DFT results

According to r2SCAN, Pb3ZnGe5O14 (P321) has a formation energy of -1.7 eV/atom.